[r2SCAN+rVV10] ordered Mg0.5Hg0.5Se (#1), 300 K: lattice contribution to the thermal conductivity parallel to a = 1.1 W/m-K, lattice thermal conductivity along the b axis = 0.48 W/m-K, lattice thermal conductivity along the c axis = 0.55 W/m-K
[DFT-r2SCAN] Ti4GeC3 MAX phase: intrinsic resistivity at 300 K = 20 uOhm cm
[DFT-r2SCAN] Mg3Ta6O11 (#164) (remark: without LO-TO splitting): highest optical phonon frequency at Γ = 699 cm⁻¹
[DFT-r2SCAN] TeSO4 (#9) (remark: signs depend on the cell's orientation): electro-optic tensor element r11 = -15.3 pm/V, electro-optic tensor element r53 = -11.4 pm/V, electro-optic tensor element r51 = -10.1 pm/V, electro-optic tensor element r13 = -8.59 pm/V, electro-optic tensor element r31 = -6.49 pm/V, electro-optic tensor element r21 = -2.77 pm/V